DFT results

We ran GGA-PBE on HfNbN₂ (space group C2/m, No. 12) (-1.2% uniaxial strain along [100]) and found that its DOS near EF (about ±0.2 eV) is 0.343 states/eV per atom, its energy difference ΔE with respect to the unstrained lattice is 2.067 meV atom⁻¹ and its uniaxial stress (+ tensile, − compressive) is -5.003 GPa.
When NiB (space group P63/mmc) (+3% biaxial strain in the (0001) plane, other dimensions held) is calculated with GGA-PBEsol, the lowest ω_opt(Γ) (< 0 if imaginary) is 183.4 cm^-1.